We ran r²SCAN on Aurivillius NbBi2O5F in Pca21 and found that its per-atom electron population of the occupied O(2p) states is 4.9, its occupied O 2p band center relative to the valence band maximum is -2.59 eV, its per-atom electron population of the occupied F(2p) states is 5.6 and its occupied F 2p band center relative to the valence band maximum is -4.10 eV. We ran r2SCAN+U on orthorhombic UBrF2 in Cmcm and found that its per-atom electron population of the occupied U(6d) states is 1.0, its occupied U 6d band center relative to the valence band maximum is -6.24 eV, its per-atom electron population of the occupied U(5f) states is 3.2, its occupied U 5f band center relative to the valence band maximum is -0.15 eV, its per-atom electron population of the occupied Br(4p) states is 5.3 and its occupied Br 4p band center relative to the valence band maximum is -3.75 eV. We ran r2SCAN+rVV10 on C5H12GaN in P21/c and found that its per-atom electron population of the occupied Ga(4p) states is 1.5, its occupied Ga 4p band center relative to the valence band maximum is -1.97 eV, its per-atom electron population of the occupied C(2p) states is 3.1 and its occupied C 2p band center relative to the valence band maximum is -4.62 eV. We ran r²SCAN on triclinic RuLiNa3O5 in P-1 and found that its per-atom electron population of the occupied Ru(4d) states is 5.4, its occupied Ru 4d band center relative to the valence band maximum is -4.76 eV, its per-atom electron population of the occupied O(2p) states is 5.0 and its occupied O 2p band center relative to the valence band maximum is -2.59 eV.